## monoclinic HfO2 in No. 14, substitutional tungsten impurity at the hafnium site adjacent to the hydrogen interstitial (W_Hf–H_i), charge -1, C1 symmetry, local vibrational mode: the highest of 2, mainly a stretch of W-H
DFT (r2SCAN) results
fractional contribution of the defect's hydrogen atom to the kinetic energy of the mode: 0.99